Calculated properties

Q: What does r²SCAN with semicore states give for an O atom (bonded to 3 In and 1 Zn at 1.92 to 2.33 Å) in InGaZnO4 in a low-density amorphous state at 5.53 g/cm³ (quenched sample no. 8, free of defects) (remark: such values missed their lab check; a learned potential made the glass; the sign means little, as η is near 1)?
A: The ¹⁷O quadrupolar coupling constant C_Q is -1.87 MHz.

Task: estimate the r²SCAN+rVV10 result for SiF4/fluorinated m-HfO2(-111) (18.3 F nm⁻²) (coverage 0.76 × 10¹⁴ cm⁻², molecular state) (remark: not checked against measurements; the surface is metastable, as it has a lower form).
Answer: E_slab+ads − E_slab − E_ads,free -0.47 eV

Q: What does r²SCAN+rVV10 give for MeNH2 adsorbed on α-cristobalite SiO2(101) with 4.9 single silanols per nm² (coverage 0.61 × 10¹⁴ cm⁻², molecular state)?
A: The net charge of the adsorbed species by Bader partitioning is 0.11 e and the adsorbate-induced shift of the vacuum level is -0.39 eV.

Q: What does r²SCAN-D4//ωB97X-D3(BJ) give for the gas-phase dissociative electron attachment e⁻ + Al2Me6 → AlMe3⁻ + AlMe3 (remark: not checked against measurements)?
A: The thermochemical threshold Eth(0 K) is 0.91 eV.